| crystal | space group | case | method | result |
|---|---|---|---|---|
| Ni₅Mo | F4̄3m | molybdenum-site titanium, 1 in every 4 substituted | GGA-PBEsol | lattice constant a 6.457 Å; mean distance from the doped site to its 16 nearest neighbours 2.720 Å; change in volume per atom 0.182 % |
| Zr₂Hf₂C₃O | R3̄m | - | r²SCAN | lattice constant a 3.294 Å; lattice constant c 32.16 Å |
| Cs₂SiF₂Br₂Cl₂ | Fmmm | - | HSE | lattice constant a 10.29 Å; lattice constant b 10.21 Å; lattice constant c 10.79 Å; density 3.295 g/cm³; mean distance to the nearest neighbour 2.401 Å; mean distance from Cs to its 12 nearest neighbours 3.736 Å |
| HgSb₂ | P3̄m1 | - | r²SCAN | lattice constant a 4.260 Å; lattice constant c 5.699 Å |
| La4InGe | P21/m | K substituting for La (next to 2 Ge and 1 In), 1 in 16 | r²SCAN | lattice constant a 6.039 Å; lattice constant b 7.189 Å; lattice constant c 9.028 Å; mean distance from the doped site to its 3 nearest neighbours 3.256 Å; change in volume per atom 1.187 % |
| Ga₃Rh₄Hf | P4/mmm | - | r²SCAN | lattice constant a 4.185 Å; lattice constant c 6.582 Å |
| ordered PtSe₁.₈Te₀.₂ | P3m1 | - | r²SCAN+D3(BJ) | lattice constant a 3.762 Å; lattice constant c 26.11 Å |
| IrRhAl2 | Fm-3m | - | r²SCAN | lattice constant a 5.972 Å; density 10.88 g/cm³; mean distance to the nearest neighbour 2.586 Å; shortest distance between two atoms 2.586 Å |
| Co2Pd3 | R-3m | - | r²SCAN | lattice constant a 2.693 Å; lattice constant c 32.24 Å; density 10.75 g/cm³; mean distance to the nearest neighbour 2.558 Å; shortest distance between two atoms 2.445 Å |
| ordered Hf₀.₇₅Ti₀.₂₅O₂ | Pm | - | HSE | lattice constant a 5.520 Å; lattice constant b 3.298 Å; lattice constant c 6.393 Å |
| Mo₂Zn₃O₉ | P2₁/m | molybdenum-site germanium (site 2 of 2), 1 in every 4 substituted | r²SCAN | lattice constant a 7.660 Å; lattice constant b 7.039 Å; lattice constant c 8.176 Å; mean distance from the doped site to its 4 nearest neighbours 1.759 Å; change in volume per atom -3.283 % |
| Zn₂Hg₃Cd₂Te₇ | P1 | mercury-site aluminum (site 3 of 3), 1 in every 6 substituted | r²SCAN | lattice constant a 4.553 Å; lattice constant b 10.20 Å; lattice constant c 11.11 Å; mean distance from the doped site to its 4 nearest neighbours 2.666 Å; change in volume per atom -0.168 % |